Simulation summary

1. gaseous SnCl3(OAc), name: (acetato)trichlorotin: ωB97X-D3(BJ) smallest Cl-Sn-O angle 90 degrees, largest Cl-Sn-O angle 154 degrees, O-Sn-O angle 60 degrees
2. an isolated pair of neutral Te and Au atoms, lowest electronic state found, classical scattering by the repulsive part of the potential, by centre-of-mass energy: scalar-relativistic LDA (remark: not checked against measurements) momentum-transfer cross section (at 100 eV) 5.70 Å², momentum-transfer cross section (at 300 eV) 3.84 Å², momentum-transfer cross section (at 1000 eV) 2.24 Å², momentum-transfer cross section (at 3000 eV) 1.26 Å²